YAc$_{2}$V$_{2}$N$_{6}$ (yttrium actinium vanadium nitride) (space group I4/mmm, tetragonal); r²SCAN; cell volume per atom: 14 A^3/atom
Ba$_{3}$B$_{2}$Te$_{6}$ (space group R$\bar{3}$c, rhombohedral); HSE; cell volume per atom: 38 A^3/atom
La2NiP (space group Cmcm), (010) surface; PET-MAD, on structures that it relaxed and DFT didn't (remark: on the La side of (010), C next to La, H to Ni); E$_{ads}$(dissociated CH$_{4}$, adjacent fragments, MLIP//MLIP): -0.60 eV
Zr-In compound ZrIn (space group Cmcm, orthorhombic); GGA-PBEsol; ρ$_{calc}$: 7.78 g/cm3; signed distance to the hull of all other phases (positive above): 92 meV/atom; density of states at the Fermi level: 0.72 per eV per atom
Mg$_{16}$ThSi$_{7}$O$_{32}$ (space group P$\bar{4}$3m, cubic); r2SCAN0; ρ$_{calc}$: 4.09 g/cm3; signed distance to the hull of all other phases (positive above): 82 meV/atom
GeSeS (space group P21/c); r²SCAN; optical dielectric constant calculated with r2SCAN: 5.10
V-W compound V$_{2}$W (space group I4/mmm, tetragonal), (102) facet; r²SCAN; work function φ: 4.5 eV
Ra$_{3}$(AsO$_{4}$)$_{2}$ (space group P$\bar{3}$, trigonal); r²SCAN; cell volume per atom: 23 A^3/atom
ZnGeP2 (space group P-42c); r²SCAN; ΔH$_{f}$: -0.3 eV per atom; vs measured: ZnGeP2 (I-42d): formation enthalpy = -96.7 kJ/mol, or -0.251 eV/atom
Y$_{6}$Hf$_{7}$P$_{14}$ (yttrium hafnium phosphide) (space group R$\bar{3}$, rhombohedral), (10$\bar{1}$1) facet; r²SCAN; work function φ: 4.2 eV
RbGa3O5 (space group Pmma); r²SCAN; calculated E$_{g}$: 2.9 eV
(001) K$_{2}$SbOF$_{5}$ surface (space group C2/m, monoclinic); r2SCAN+rVV10; IP: 6.4 eV
SrHg$_{4}$TeS$_{4}$ (space group C2, monoclinic); r2SCAN+rVV10; ΔH$_{f}$: -0.6 eV per atom
La4IrIn12 (space group Im-3m), face: (1 0 0); r²SCAN; average surface energy of the equilibrium crystal shape: 0.93 J m-2; flatness of the equilibrium crystal shape: 1; Wulff shape elongation: 1; ECS sphericity: 0.97; ΔE$_{f}$ (5 nm particle): -0.420 eV per atom; relative area of the {100} form in the equilibrium morphology: 24 %
Na3La(O2)3 (space group P213); HSE; calculated direct band gap: 5.15 eV
Ni$_{3}$Nb$_{7}$O$_{20}$ (nickel niobium oxide) (space group P$\bar{1}$, triclinic); r²SCAN (remark: the magnetic order is undecided); magnetic moment per atom: 0.1 μB per atom
Y$_{2}$Be$_{2}$SiO$_{7}$ (space group P2$_{1}$, monoclinic); r2SCAN+U, at the ground state's structure; estimated depth of the Ce³⁺ 5d level below the conduction band edge: 1.10 eV
Y2CdSe4 (space group Pnma), (011) surface; r2SCAN+rVV10; specific surface energy: 0.7 J m-2
zinc-blende InAs (space group F-43m), (331) surface; r2SCAN+rVV10; specific surface energy: 0.9 J m-2; vs measured: InAs (F-43m): surface energy = 0.43 J/m² (single crystal, (110) face, indentation)
Ca$_{2}$YGa$_{3}$HfSi$_{2}$O$_{14}$ (space group C2, monoclinic); HSE; static dielectric constant κ: 15
CoMn2V3O8 (space group R-3m), (0001) surface; RPBE (remark: on (0001), C next to Co, O to Co and Mn); DFT-RPBE energy of side-by-side CO$_{2}$ dissociation products: -0.74 eV
monoclinic TiO (space group C2/m), no spin; r2SCAN+U; ρ$_{calc}$: 4.91 g/cm3; density of states at the Fermi level: 0.193 per eV per atom; vs measured: TiO (α, monoclinic, C2/m): density = 4.93 g/cm³ (theoretical density)
Be2Au4O5(OH)3F3 (space group P21/m); PBE0; calculated direct band gap: 3.76 eV; calculated band gap including spin-orbit coupling: 3.81 eV; ρ$_{calc}$: 7.53 g/cm3; signed distance to the hull of all other phases (positive above): 77 meV/atom
Ti-V-Tc compound TiV$_{2}$Tc$_{2}$ (space group I4/mmm, tetragonal); r²SCAN; G: 112 GPa; Young modulus: 290 GPa
Sr$_{2}$Th$_{3}$Hf$_{5}$N$_{10}$ (strontium thorium hafnium nitride) (space group C2/m, monoclinic); GGA-PBEsol; average surface energy of the equilibrium crystal shape: 1.10 J m-2; area fraction of the dominant facet family in the Wulff shape: 59 %; flatness of the equilibrium crystal shape: 1.36; Wulff shape elongation: 1.05; ECS sphericity: 0.80; ΔE$_{f}$ (5 nm particle): -1.512 eV per atom
Ir-Cu-Zn compound IrCu$_{2}$Zn (space group Cmcm, orthorhombic), (001) facet; r²SCAN; specific surface energy: 1.7 J m-2
Ti$_{3}$SnO$_{8}$ (titanium tin oxide) (space group P$\bar{4}$m2, tetragonal); r²SCAN; G: 57 GPa; Young modulus: 155 GPa
alpha-germanium(IV) nitride, ion: Cu, by: interstitial, directions: 1; a search for hops corrected in HSE06 (with a learned potential, which alone relaxed some or all structures) (remark: here with no correction for the supercell's size); HSE06 migration barrier of interstitial Cu along the lowest-energy path: 3.68 eV
Mg$_{15}$ZnS$_{16}$ (magnesium zinc sulfide) (space group Cmm2, orthorhombic); r²SCAN; splitting between the lowest and next conduction bands at the conduction band minimum: 0.26 eV; closest approach in energy of the top valence band to the next lower band around the VBM: 0.00 eV; m$_{h}$* along the lightest direction: 1.68 m_0; largest principal effective mass of holes: 2.65 m_0; abs(E$_{v}$↑ − E$_{v}$↓): 0.00 eV; splitting between the top two valence bands at the VBM: 0.01 eV
(101) aluminium monoxycarbide surface (space group I$\bar{4}$2d, tetragonal); r²SCAN; specific surface energy: 2.2 J m-2
InRhO$_{4}$ (indium rhodium oxide) (space group P2$_{1}$/c, monoclinic), (11$\bar{1}$) facet, slab: large; r²SCAN; energy of hydrogen adsorption with the regularized-restored SCAN (r²SCAN) functional: -2.16 eV
NaSc6RuI12 (space group R3); r2SCAN+rVV10; bulk modulus K: 17 GPa